Formula, Symmetry, System, Functional, Remark, Result
RbBaAs (rubidium barium arsenide), F4̄3m, -, DFT-PBEsol, without LO-TO splitting, maximum zone-center phonon frequency (no LO-TO splitting) 115 1/cm
Ir₂PtNi intermetallic, I4̄m2, +0.75% biaxial strain in the (001) plane, PBEsol+DMFT, -, largest local d moment surviving at long times in the paramagnet 0.220 μ_B; highest instantaneous on-site magnetic moment of the d electrons 1.059 μ_B; ratio of the quasiparticle effective mass to the band mass 1.298